At the PBEsol+SOC level, CeSn (I41/amd) shows a D(E) averaged from about 0.2 eV below to about 0.2 eV above EF of 3.753 states/eV per atom, a largest local spin magnetic moment μ_spin of 0.421 μ_B and a magnitude of the largest atomic orbital magnetic moment of 0.313 μ_B.

At the HISS level, YRu₂GeP (I4mm, #107) shows a D(E) averaged from about 0.2 eV below to about 0.2 eV above EF of 0.254 states/eV per atom.

According to HSE06, Cr₂TaNbC₄ (Imma, #74) (ordering with Imma symmetry, 62% of pairs unlike) (remark: not the ground state; doubtful: it includes the strain energy of another functional's geometry) has an energy per atom referenced to the P2/m atomic arrangement of 18.53 meV per atom.

At the SG4 level, stannite-type copper zinc tin selenide (+6.75% shear deformation between [110] and [001]) shows an energy difference ΔE with respect to the unstrained lattice of 10.73 meV per atom and a shear stress component of 2.253 GPa.

At the r2SCAN level, Fr3HI2 (P-3m1) shows a theoretical minimum vertical band gap of 3.291 eV.

According to r2SCAN, HfGe (Pnma, #62) has a formation energy per atom of -0.7 eV per atom.

At the r2SCAN+SOC level, NbTi₃P₂ (I4mm, #107) shows a formation energy per atom of -1.1 eV per atom.

According to HSE06, H₈N₂ClF (F4̄3m, #216) (under 5 GPa) has a theoretical bandgap of 7.9 eV.

According to HSE12s, MgNdNi₂P₂ (P3̄m1, #164) has an atomic volume of 16 Å³/atom.

At the LDA level, InF3 (R-3c) (-3% biaxial strain in the (0001) plane, other dimensions held) shows a theoretical bandgap of 3.9 eV. When unstrained InF3 (R-3c) is measured, the band gap is 8.2 eV.

At the r2SCAN level, HfSiC₂ (R3m, #160) (under uniaxial strain of +1.5% in the [0001] direction) shows an atomic volume of 13 Å³/atom.

According to PET-OMat-S (machine-learned potential), Cr₆InSi (Pm3̄, #200) has a vL (polycrystal) of 6.383 km s⁻¹, a transverse wave speed cT in a polycrystalline solid of 3.484 km s⁻¹ and a Debye temperature (elastic) of 495.4 K.

According to HSE06, PbB₂Te₄ (I422, #97) (remark: doubtful) has a CBM effective mass of 0.41 m0.

At the AM05 level, TaNbN₂ (P3̄m1, #164) (remark: doubtful: it includes the strain energy of another functional's geometry) shows a formation energy per atom of -1.3 eV per atom.

According to r2SCAN, Co2PdSiO4 (Fmm2) (+3% biaxial strain in the (001) plane, other dimensions held) has a mean nearest-neighbour (NN) spacing of 1.820 Å, a shortest O–neighbor distance in the first coordination shell of 1.644 Å and a longest O bond length in the first coordination shell of 1.658 Å.

According to BKS (force field), SiO₂ (silicon(IV) oxide) (I4₁/amd, #141) (under uniaxial strain of +1% in the [100] direction) has an energy difference ΔE with respect to the unstrained lattice of 0.803 meV per atom and a stress along the uniaxial loading direction (positive for tension) of 1.253 GPa.